First-principles data

With PET-OMAD-S+D3(BJ) (machine-learned potential), we obtain for As2 Ga1 In1 [#156] (remark: doubtful: the cell and its end members may not have kept one structure) an energy of mixing from InAs and GaAs in the P63mc structure of 27.22 meV/atom.